Computed values

Q: What does PBEsol ΔSCF on r²SCAN+rVV10 geometries give for an O atom (in OH; bonded to H, and to C of the surface; donating an H bond to O) of reacted O3 (split into CH3O (with CH3 from the slab, with no bond to the surface) and O2 (on C and Si)) on amorphous SiO2 with a surface Si-CH3 density of 4.1 nm⁻² (areal coverage of 0.69 per square nanometer) (remark: its lab check passed, but had no case like this; one small patch, and a learned potential made the glass; other products may be lower)?
A: The O 1s core-level binding energy (CLBE, from the surface's pre-adsorption vacuum level, aligned to one measured peak) is 538.23 eV and the O 1s binding energy shift relative to the substrate peak is 0.93 eV.

Task: estimate the ωB97X-D3(BJ) result for gaseous SnMe3(CF3)⁻ (doublet, anion of: trimethyl(trifluoromethyl)tin) (remark: the ion is at best metastable).
Answer: highest spin population of a single coordinated methyl group from Hirshfeld analysis 0.23 and sum of Hirshfeld atomic spin populations over the trifluoromethyl ligand 0.22

Task: estimate the DFT (r2SCAN) result for a Ga atom (bonded to 4 O; 3.12 Å from the defect) at interstitial H (charge -1; as a hydroxyl; nearest metals Zn at 2.6 Å, In at 2.6 Å, In at 2.7 Å, Ga at 2.8 Å and Ga at 3.1 Å) in non-crystalline In–Ga–Zn oxide with [In]:[Ga]:[Zn] = 4:2:3 (remark: such values missed their lab check; a learned potential made the glass; it may ionize in a larger cell; metals trap two of the electrons, and in HSE06 such forms are almost never as stable as charge +1; the sign means little, as η is near 1).
Answer: ⁷¹Ga quadrupole coupling C_Q (eQV_zz/h) -8.3 MHz and EFG asymmetry parameter η 0.92

Q: What does transition-state theory on optB88-vdW//r²SCAN+rVV10 give for the reaction [C2H3O2]* + Mo(NMe2)4 → NMe2* + [C2H3O2]Mo(NMe2)3 (Mo(NMe2)4 = tetrakis(dimethylamido)molybdenum) at a full inhibitor layer of acetic acid (bound by AcOH + NH2* → C2H3O2* + NH3; 4.3 per nm²), less one molecule per cell, on non-crystalline Si3N4 with 4.3 surface NH2 and 4.3 surface NH per square nanometer (supercell area 1.16 nm², p_gas = 10 Pa) (remark: not checked against measurements; an unconfirmed saddle; its edge-sharing tetrahedra may be unusually reactive; one patch of a glass that a learned potential made; the slab has a lower form; with estimated vibrations)?
A: The lg(k/s⁻¹) for the reaction starting from the adsorbed state, 250 °C is -12.0.

Task: estimate the ωB97X-D3(BJ) result for gaseous GaClBr2⁺ (doublet, cation of: dibromochlorogallium).
Answer: harmonic frequency 1 of 6 (lowest to highest) 81 1/cm, harmonic frequency 2 of 6 (lowest to highest) 103 1/cm, harmonic frequency 3 of 6 (lowest to highest) 127 1/cm, harmonic frequency 4 of 6 (lowest to highest) 231 1/cm, harmonic frequency 5 of 6 (lowest to highest) 288 1/cm and harmonic frequency 6 of 6 (lowest to highest) 537 1/cm

Q: What does ωB97X-D3(BJ) give for gaseous Si(NEtMe)(OMe)2⁺ (singlet, cation of: (ethylmethylamido)dimethoxosilicon)?
A: The Si–N interatomic distance is 1.637 Å, the central atom–ligand distance d(Si–O) is 1.566 Å, the minimum N-Si-O angle is 118 °, the largest ∠N–Si–O is 125 ° and the angle between two Si–O bonds is 117 °.

Task: estimate the harmonic transition-state theory on optB88-vdW//rev-vdW-DF2 result for CCN(ads) → C2(ads) + N(ads) on Al-terminated θ-phase CuAl2(001) (remark: the same calculation in rev-vdW-DF2 missed its lab check on barriers).
Answer: decadic logarithm of the forward rate coefficient in s⁻¹ at 200 °C -5.2, decadic logarithm of the forward rate coefficient in s⁻¹ at 300 °C -2.0, decadic logarithm of the forward rate coefficient in s⁻¹ at 400 °C 0.2 and log10 of the backward rate constant in site⁻¹ s⁻¹ at 300 °C and unit coverages -4.2

Task: estimate the LAK result for N_O in a stack of (010)-oriented m-HfO2 between (110)-oriented W electrodes (9.8 angstrom from the electrode's outer atomic plane at interface no. 1, inside monoclinic HfO2, bonding partners 3 Hf, 9.4×10¹³ per square centimetre) (remark: one site in one model; not checked against measurements).
Answer: E^f at E_F of the metal electrode, vs. N2 and O2 molecules 3.84 eV

Q: What does r²SCAN+rVV10 give for RuO4 adsorbed on a full inhibitor layer of 2,2,6,6-tetramethyl-3,5-heptanedione (enol) (bound by Hthd → C11H19O2* + ½ H2; 1.3 per nm²) on bare Cu(111) (1.48 nm² cell) (remark: not checked against measurements; the inhibitors move aside, over an unknown barrier)?
A: The molecular adsorption energy (negative if bound) is -4.10 eV.

Task: estimate the DFT (LDA) result for HfO2 (polar orthorhombic Pca2₁) doped with Y on 6.25% of the cation sublattice and charge-balanced by vacancies on 1.56% of O sites (biaxially strained (0%) (111) film, one Hf30Y2O63 special quasi-random supercell, monodomain state, direction 1 the long axis and direction 3 the polar axis, with P measured from fluorite) (remark: not checked against measurements).
Answer: piezoelectric stress coefficient e33 -1.34 C/m², piezoelectric stress coefficient e31 -1.00 C/m², piezoelectric stress coefficient e32 -1.28 C/m², piezoelectric stress coefficient e15 -0.10 C/m² and piezoelectric stress coefficient e24 0.69 C/m²

Q: What does HSE06-D3//r²SCAN+rVV10 give for hexafluorobutadiene adsorbed on Si(100)-(2×1), with one OH and one H on each dimer, and every OH on the same side of the row (coverage 0.85 per nm², reacted: split into C4F5 (on Si) and F (on Si), 1 C-F bond opened) (remark: not checked against measurements; other products may be lower)?
A: The E_ads for reactive adsorption from the gas phase (negative if exothermic) is -2.68 eV.

Task: estimate the PBEsol + non-self-consistent spin-orbit coupling on rescaled r²SCAN geometries result for an unsupported (001) film with a thickness of 3.13 nm, made of MoSi2 in #139 (atomic layers: 24, termination: Si on Mo (both faces), unrelaxed first interlayer spacing: 1.29 Å, temperature: 300 K, current direction: [110]) (remark: not checked against measurements).
Answer: conductance per unit width in the ballistic limit (Fermi energy shifted by -0.2 eV) 7.72 G₀/nm, conductance per unit width in the ballistic limit (Fermi energy shifted by -0.1 eV) 6.19 G₀/nm, conductance per unit width in the ballistic limit (Fermi energy shifted by +0.1 eV) 8.75 G₀/nm and conductance per unit width in the ballistic limit (Fermi energy shifted by +0.2 eV) 9.91 G₀/nm

Q: What does rev-vdW-DF2 give for the reaction Ru(PhEt)* + O* → Ru(cyclo[C(CH2CH2)CHCHCHCHCH])* + OH* on Ru(10-15) (PhEt: ethylbenzene)?
A: The transition-state C–H bond length for the bond being broken is 1.44 Å, the length of the forming H-O bond in the transition state is 1.29 Å, the imaginary frequency of the transition state (magnitude, rigid slab) is 1454 1/cm, the net QTAIM charge on the adsorbate in the transition state is -0.93 e and the ZPE correction to the forward barrier is -0.12 eV.

Task: estimate the r²SCAN with half a core hole result for an O atom (neighbours Zn at 1.97 Å (which has 5 O), In at 2.10 Å (5 O), In at 2.21 Å (5 O), In at 2.48 Å (5 O)) in non-crystalline In–Ga–Zn oxide with [In]:[Ga]:[Zn] = 2:1:1 (defect-free quenched configuration #4, spectral broadening 1 eV, measured ZnO peak used as the energy calibration standard) (remark: not checked against measurements; a learned potential made the glass).
Answer: O K-edge σ_abs at peak 1 of 4 0.99 Mb, O K-edge XANES peak height (absolute cross section, 2nd of 4 peaks) 1.00 Mb, maximum cross-section of the 3rd of 4 peaks in the O K-edge absorption spectrum 0.58 Mb and O K-edge XAS intensity at the top of peak 4 of 4 (as a cross section) 0.69 Mb

Task: estimate the rev-vdW-DF2 result for the reaction Ti(C2H5)Cl3* + H* → TiCl3* + C2H6* on Al-terminated γ-TiAl(110) (remark: this method missed its lab check; a much lower path may exist).
Answer: activation energy E_a (reference: reactants adsorbed separately) 1.33 eV

Q: What does ωB97M-V//ωB97X-D3(BJ) give for gaseous GaClBr (name: bromochlorogallium)?
A: The contribution of gallium 4s atomic orbitals to the molecular orbital holding the excess electron in the relaxed anion is 39 %, the contribution of bromine 4p atomic orbitals to the molecular orbital holding the excess electron in the relaxed anion is 28 %, the contribution of chlorine 3p atomic orbitals to the molecular orbital holding the excess electron in the relaxed anion is 17 %, the contribution of gallium 4p atomic orbitals to the molecular orbital holding the excess electron in the relaxed anion is 13 % and the root-mean-square orbital radius r_rms of the excess electron (relaxed anion) is 2.2 Å.

Q: What does DFT (r2SCAN) give for interstitial Ru (Ru_i) in Nb4N3 in #139 (remark: not checked against measurements)?
A: The dissolution energy of Ru, referenced to bulk Ru is 5.26 eV.

Q: What does HSEsol give for B on Si's site next to a vacancy of O in HfSiO4 in I41/amd (in its lowest form at each charge) (remark: not checked against measurements)?
A: The minimum eigenvalue of the elastic dipole tensor P(q = +1), electron chemical potential at the VBM (positive for a defect that expands the host) is -12.5 eV, the intermediate principal value of the force dipole tensor (elastic dipole, positive for dilation of the crystal) in the +1 charge state, E_F at the valence band top is -11.1 eV and the elastic dipole tensor, max. principal value (q = +1, E_F at VBM, > 0 for expansion) is -0.5 eV.

Q: What does r²SCAN+rVV10 give for single Cs atom on S-deficient freestanding monolayer 1H-WS2, one S atom removed from the top surface (deposited from above, final relaxed position)?
A: The QTAIM charge of Cs is 0.87 e, the Hirshfeld spin moment of Cs is 0.01 Bohr magnetons, the total spin moment of the cell is 1 Bohr magnetons, the nearest-neighbour Cs–S distance is 3.65 Å and the nearest-neighbour Cs–W distance is 4.04 Å.

Task: estimate the r²SCAN+rVV10 result for m-phase HfO2 (P21/c), W dopant at 6.25% of cation sites, compensating cation vacancies at 3.12% of cation sites (no applied stress, one SQS realization with cell contents Hf29W2O64).
Answer: β angle 99.3 ° and cell volume normalised by the number of cation sites 33.91 Å3

Task: estimate the PBE0-D3(BJ)//ωB97X-D3(BJ) result for the gas-phase dissociation 4-FC6H4NH2 → C6H6N (SMILES Nc1cc[c]cc1) + F (parent molecule: 4-fluoroaniline) (remark: not checked against measurements).
Answer: D_0 5.36 eV

Q: What does transition-state theory on optB88-vdW//r²SCAN+rVV10 (no better than guessing on published processes) give for the initial uptake of MoO2Cl2 after the inhibitor (dimethylamino)trimethylsilane (100 Pa; a full layer wherever it stays) on bare Mo(110) vs. AlN(0001) with every outermost Al atom capped, NH2:NH3 = 3:1 (precursor gas at 10 Pa) (remark: r2SCAN+rVV10 missed its lab check on sticking probabilities; first steps on ideal surfaces, not a film's selectivity; the limits are for a further step that takes 1 s or no time; this approach missed its lab check on selectivity; uptake on AlN is rough; uptake on Mo(110) may be too high)?
A: The lower limit of log10 r_uptake(Mo(110)) − log10 r_uptake(AlN) at 250 °C is 3.0, the lower limit of log10 r_uptake(Mo(110)) − log10 r_uptake(AlN) at 400 °C is 3.7, the lower limit of log10 r_uptake(Mo(110)) − log10 r_uptake(AlN) at 550 °C is 4.0, the upper limit of log10 of the uptake rate on Mo(110) over that on AlN at 250 °C is 6.0, the upper limit of log10 of the uptake rate on Mo(110) over that on AlN at 400 °C is 5.9 and the upper limit of log10 of the uptake rate on Mo(110) over that on AlN at 550 °C is 5.9.

Q: What does LAK give for Ni3Ti-type TiPd3 (crystal structure from r2SCAN)?
A: The ρλ along the a axis at constant λ is 41.5 ×10⁻¹⁶ Ω m², the resistivity–mean free path product for transport along c, constant-λ approximation is 25.8 ×10⁻¹⁶ Ω m² and the resistivity-mean free path product ρλ in the constant-λ approximation (from the orientationally averaged conductivity) is 34.5 ×10⁻¹⁶ Ω m².

Task: estimate the DFT (r2SCAN) result for an O atom (bonded to 1 In and 2 Ga; 3.25 Å from the defect) at an O vacancy holding one H (charge -1; as H on metal; the missing O was bonded to 2 In and 1 Zn; nearest metals In at 1.9 Å, Zn at 2.2 Å, In at 2.2 Å, Ga at 3.3 Å and Ga at 3.6 Å) in amorphous InGaZnO4 (remark: not checked against measurements; a learned potential made the glass; it may ionize in a larger cell; metals trap two of the electrons, and in HSE06 such forms are almost never as stable as charge +1; includes a lasting rearrangement of the glass; without the cell's charged background, about 0.2 eV higher per unit of positive charge; with the core hole its sign may differ).
Answer: initial-state ΔBE(O 1s) vs. the O mean in the defect-free film 0.06 eV and ΔE_B(O 1s, initial state) with respect to the same site in the defect-free cell -0.07 eV

Task: estimate the ωB97M-V/C-PCM//B3LYP-D4 result for the aqueous cleavage of the Si-O bond of Si(OH)3-OAl(OH)3⁻ (a cluster model of a silicate of Al) by acid hydrolysis with H3O⁺ (3 additional explicit H₂O, etchant at 1 mol L⁻¹, associative reaction path) (remark: this method missed its lab check; the metal has fewer neighbors than in many solids, so may react far more easily than its film; the metal may hold too few waters; forms with a further bridge, which can be much lower, were left out).
Answer: Δ‡G at 25 °C (greatest increase from the reactants or any preceding local minimum) 88.5 kJ/mol and log10 of the per-bond transition state theory rate in s⁻¹ at 25 °C in 1 M etchant -2.7

Task: estimate the r²SCAN+rVV10 result for a rearranged surface-fluorinated m-ZrO2(-111) slab bearing F, with HF adsorbed at an areal density of 3.0 nm⁻² (simulation cell with a 1.33 nm² cross-section parallel to the surface) (remark: a rebuilt layer, which a real surface needn't reach; from a provisional projection).
Answer: mean F-Zr ICOHP (added F bonded to 1 H and 1 Zr) -2.71 eV, mean F-Zr bond order ICOBI (added F bonded to 1 H and 1 Zr) 0.30, mean F-H ICOHP (added F bonded to 1 H and 1 Zr) -7.85 eV and mean F-H bond order ICOBI (added F bonded to 1 H and 1 Zr) 0.54

Task: estimate the a collision-limit estimate on r²SCAN-D4//PBE0-D3(BJ) result for the gas-phase reaction AlH2Br → AlHBr + H (remark: not checked against measurements).
Answer: log10 k_∞ (s⁻¹), upper bound, 200 °C -19.6, log10 k_∞ (s⁻¹), upper bound, 300 °C -13.3 and log10 k_∞ (s⁻¹), upper bound, 400 °C -8.8

Q: What does transition-state theory on optB88-vdW//r²SCAN+rVV10 give for the reaction toluidine → toluidine* (which only swaps a proton with the surface; toluidine = p-toluidine) on a-HfO2 with a surface OH coverage of 6.7 per nm² (supercell area 1.19 nm², p_gas = 10 Pa) (remark: r2SCAN+rVV10 missed its lab check on sticking probabilities; one patch of a glass that a learned potential made; the step only swaps a proton, and leaves the molecule whole)?
A: The Arrhenius activation energy for reaction from the adsorbed state (250 °C) is 1.18 eV, the lg(k/s⁻¹) for the reaction starting from the adsorbed state, 250 °C is 1.8 and the log10(forward TOF / s⁻¹) at 250 °C, without the back reaction is 1.2.

Task: estimate the HSE06 on r²SCAN+rVV10 geometries result for cubic rocksalt (B1) Al0.67Sc0.33N with 2.08% lanthanum substitution on the cation sublattice (no applied stress, one SQS realization with cell contents Al31Sc16LaN48) (remark: the same calculation in r2SCAN+rVV10 missed its lab check).
Answer: energy relative to the wurtzite phase 166.3 meV per formula unit

Q: What does optB88-vdW//rev-vdW-DF2 give for the fragmentation of the adsorbed Al(acac)Cl complex into surface-bound AlCl and acac species on IrAl(110) terminated by a layer of aluminum and iridium atoms (acac: acetylacetonate) (remark: this method puts whole depositions too far uphill)?
A: The reaction energy with each species adsorbed separately is 0.98 eV.

Task: estimate the PBE0-D3(BJ) result for gaseous SnMe3(iPr).
Answer: electric dipole moment 0.17 D, E(HOMO) -6.88 eV, calculated frontier orbital energy gap 6.54 eV, zero-point energy (ZPE) 526.6 kJ/mol, S°_298 474 J/(mol K) and wavenumber of the strongest IR-active mode in the harmonic approximation 775 1/cm

Q: What does DFT-PBEsol give for the coincidence interface of Ru(0001) with Ti-terminated TiN(111) (matched at 16:13 surface cells, rotated by 13.9°, TiN strained by 0.3% and 0.3%) (remark: not checked against measurements; an idealized interface)?
A: The W_cl inside Ru (interfacial Ru layer stays attached) is 5.46 J/m².